Computed values

The band of the O-C stretch of CH3 bonded to O (the higher in wavenumber of 2 such; one mode per cell) at the reacting site after the step O-Hf(OMe)3* → O-HfH(OMe)2* + H2C=O (earlier: Hf(OMe)4 monomer binds at O-H and loses OMe as MeOH) on α-cristobalite SiO2(101) with a single-silanol density of 4.9 nm⁻² (computational cell 1.6 nm² in area) was studied in rev-vdW-DF2 (remark: such values missed their lab check in r2SCAN+rVV10; the product may have lower forms), where its harmonic frequency equals 1081 cm-1. Within DFT (r2SCAN), a vacancy of In next to interstitial H in CuAu-I ordered InGaAs2 in P-4m2 (In and Ga in alternate (001) planes (the real alloy is mostly random), charge -2, Cs symmetry, local vibrational mode: the 2nd highest of 3, a bend or wag of H across its bond to As) is found to have a harmonic vibrational frequency of 580 cm-1, a vibrational wavenumber in the harmonic approximation using a cell with 64 sites and a single k point of 583 cm-1 and a harmonic frequency with the defect's H replaced by D of 416 cm-1. Within PBEsol at r2SCAN's lattice, B on Ga's site next to Mn on Ga's site in wurtzite GaN in P63mc (charge +2, Cs symmetry, local vibrational mode: the 2nd highest of 8 found about its light atoms) is found to have a harmonic vibrational frequency of 919 cm-1. Within rev-vdW-DF2, the band of the wag of GeH2 bonded to Ge (mixed with the wag of H bonded to Ge and Si; the higher in wavenumber of 2 such; one mode per cell) at the reacting site after the step Ge2H6(g) → Ge2H5* + H* (at the two atoms of one dimer (bare Ge and bare Ge)) on adsorbate-free Si(001)-(2x1) (computational cell 2.4 nm² in area) (remark: the product may have lower forms) is found to have a harmonic frequency of 712 cm-1. The band of the antisymmetric N-H stretch of hydrogen-bonded NH2 bonded to Si (one mode per cell) at the reacting site after the step N-H* + Si(nPr)(OMe)3 → N-Si(nPr)(OMe)2* + MeOH on β-Si3N4(0001) with 6.0 NH2 and 6.0 NH per nm² (1.5 nm² cell) was studied in r2SCAN+rVV10 (remark: such values missed their lab check in r2SCAN+rVV10; the product may have lower forms), where its harmonic frequency equals 3584 cm-1 and its harmonic band position after H → D exchange equals 2640 cm-1. The band of the bend of OH bonded to two Hf (mixed with the antisymmetric Hf-O stretch of O bonded to two Hf; the 2nd highest in wavenumber of 4 such; 2 modes per cell) at the reacting site after the step O-H* + HfCl4 → O-HfCl3* + HCl on OH-terminated amorphous HfO2 (6.7 OH nm⁻²) (computational cell 1.2 nm² in area) was studied in DFT-PBEsol (remark: such values missed their lab check in r2SCAN+rVV10; one small patch, and a learned potential made the glass; the product may have lower forms), where its intensity-weighted band center in the harmonic approximation equals 803 cm-1. The Si–N complex (Si_Hf–N_O) in HfO4Zr in Pc (polar orthorhombic phase, Hf and Zr in alternate (001) planes, charge +2, at a 4-fold site of O, C1 symmetry, local vibrational mode: the highest of 4, mainly a stretch of O-N) was studied in DFT (r2SCAN) (remark: its lab check passed, but had no case like this), where its harmonic vibrational frequency equals 1063 cm-1, its harmonic vibrational frequency with the defect's ¹⁴N replaced by ¹⁵N equals 1046 cm-1 and its harmonic LVM frequency with one ¹⁶O located 1.37 Å from the defect N replaced by ¹⁸O equals 1032 cm-1. The H–B complex (H_i–B_Ga) in zinc-blende AsGa (charge -1, C3v symmetry, local vibrational mode: the 4th highest of 4) was studied in DFT (r2SCAN), where its harmonic vibrational frequency equals 383 cm-1, its harmonic frequency with the defect's H replaced by D equals 370 cm-1 and its ω_harm (defect B: ¹¹B → ¹⁰B) equals 398 cm-1. Within DFT-PBEsol, the band of the wag of NH2 bonded to Al (mixed with the rock of NH2 bonded to Al; the 2nd highest in wavenumber of 4 such; 2 modes per cell) on AlN(0001), with NH2 on three in four of the top Al atoms and NH3 on the rest (1.0 nm² cell) (remark: the slab has an unscreened polarization field) is found to have an intensity-weighted band center in the harmonic approximation of 696 cm-1. Within DFT (r2SCAN), the Si–Si complex (Si_Ga–Si_Ga) in zinc-blende GaP in F-43m (charge 0, Cs symmetry, local vibrational mode: the 4th highest of 6, shared by the defect's Si and Si) (remark: the structure may be metastable in r2SCAN) is found to have a harmonic vibrational frequency of 454 cm-1 and a harmonic LVM frequency (²⁸Si → ³⁰Si at both defect Si atoms) of 445 cm-1. Within r2SCAN+rVV10, the band of the rock of CH3 bonded to N (the 3rd highest in wavenumber of 4 such; one mode per cell) at the reacting site before the step NMe2* → MeN=CH2* + H* (earlier: NMe2 is adsorbed alone) on bare Mo(110) (1.1 nm² cell) (remark: such values missed their lab check in r2SCAN+rVV10) is found to have a harmonic frequency of 1072 cm-1 and a harmonic band position after H → D exchange of 826 cm-1. The band of the symmetric C-H stretch of CH3 bonded to N (4 modes per cell) at the reacting site after the step Ti(NMe2)4 → Ti(NMe2)3* + NMe2* on pristine Ru(0001) slab (computational cell 1.0 nm² in area) was studied in r2SCAN+rVV10 (remark: such values missed their lab check in r2SCAN+rVV10; the product may have lower forms), where its intensity-weighted band center in the harmonic approximation equals 2915 cm-1, its anharmonic vibrational frequency in the Morse approximation equals 2781 cm-1 and its harmonic band position after H → D exchange equals 2092 cm-1. Within rev-vdW-DF2, the band of the bend of OH bonded to two Zn (mixed with the bend of OH bonded to Ga and In; the lower in wavenumber of 2 such; one mode per cell) at the reacting site after the step O-SiH3* + H2O → O-SiH2(OH)* + H2 (earlier: SiH3(NiPr2) binds at O-H and loses NiPr2 as HNiPr2) on amorphous InGaZnO4 with 6.9 OH per nm² (1.2 nm² cell) (remark: such values missed their lab check in r2SCAN+rVV10; one small patch, and a learned potential made the glass; the product may have lower forms) is found to have a harmonic frequency of 679 cm-1. Within DFT-PBEsol, the H–Ta complex (H_i–Ta_Mo) in 2H-MoS2 (2H polytype, at the measured lattice, charge 0, C2v symmetry, local vibrational mode: the 2nd highest of 4) is found to have a harmonic vibrational frequency of 1528 cm-1. Within RPBE at r2SCAN's lattice, the Hf–Al complex (Hf_La–Al_La) in A-La2O3 (charge +1, C1 but nearly Cs symmetry, local vibrational mode: the 3rd highest of 5) (remark: its lab check passed, but had no case like this) is found to have a harmonic vibrational frequency of 618 cm-1. The vacancy–C complex (V_B–C_B) in hexagonal BN (at the measured lattice, charge -2, C1 symmetry, local vibrational mode: the only one, mainly a stretch of N-C) was studied in hybrid DFT (HSE06), where its harmonic vibrational frequency equals 1668 cm-1. Within DFT (r2SCAN), the H–Cl complex (H_i–Cl_Se) in 2H-Se2W in P63/mmc (2H polytype, at the measured lattice, charge -1, Cs symmetry, local vibrational mode: the 2nd highest of 3) is found to have a harmonic vibrational frequency of 1281 cm-1 and a harmonic frequency with the defect's H replaced by D of 910 cm-1. Within DFT (r2SCAN), the H–Si complex (H_i–Si_Ge) in tetragonal GeO2 (charge +1, Cs symmetry, local vibrational mode: the 3rd highest of 4, a bend or wag of H across its bond to O) is found to have a harmonic vibrational frequency of 960 cm-1 and a harmonic LVM frequency with one ¹⁶O located 0.99 Å from the defect H replaced by ¹⁸O of 956 cm-1. The band of the Ir-C stretch of CH2 bonded to C and Ir (mixed with the skeletal bend at CH bonded to two C, Ir and Pt; skeletal bend at C bonded to three C and Pt; one mode per cell) at the reacting site after the step Pt(MeCp)Me3 → C9H15Pt* + H* (Pt(MeCp)Me3 dissociates at a C-H bond of the ring's methyl) on pristine Ir(111) slab (computational cell 1.0 nm² in area) was studied in DFT-PBEsol (remark: such values missed their lab check in r2SCAN+rVV10; the product may have lower forms), where its harmonic frequency equals 474 cm-1. Within hybrid DFT (HSE06), the P–Al complex (P_Ge–Al_Ge) in alpha-Ge (at the measured lattice, charge 0, C3v symmetry, local vibrational mode: the 2nd highest of 3, 2-fold degenerate) is found to have a vibrational wavenumber in the harmonic approximation using a cell with 64 sites and a single k point of 377 cm-1. The N–N complex (N_O–N_O) in rutile O2Sn in P42/mnm (charge +2, C1 symmetry, local vibrational mode: the only one, mainly a stretch of N-N) was studied in HSE06 at r2SCAN's lattice (remark: its lab check passed, but had no case like this), where its harmonic vibrational frequency equals 1397 cm-1. A vacancy of S next to interstitial H in 2H-WS2 in P63/mmc (2H polytype, at the measured lattice, charge -1, C3v symmetry, local vibrational mode: the highest of 2) was studied in RPBE (remark: the ground state's spin is unsure), where its harmonic vibrational frequency equals 1158 cm-1. A loss peak (mostly the umbrella of CH3 bonded to two Rh) in the infrared difference spectrum (after less before, reacting groups only, field normal to the surface, 20 cm-1 line width) of the step Me* + H* → CH4 (earlier: CH4 dissociates at a bond to H) on pristine Rh(111) slab (computational cell 1.0 nm² in area) was studied in r2SCAN+rVV10 (remark: such values missed their lab check in r2SCAN+rVV10; the product may have lower forms), where its harmonic frequency equals 1288 cm-1. Within HSE06 at r2SCAN's lattice, the Ga–B complex (Ga_Si–B_Si) in 4H-CSi in P63mc (4H polytype, charge -1, C1 symmetry, local vibrational mode: the highest of 3, in a phonon gap) (remark: its lab check passed, but had no case like this) is found to have a vibrational wavenumber in the harmonic approximation using a cell with 96 sites and a single k point of 710 cm-1.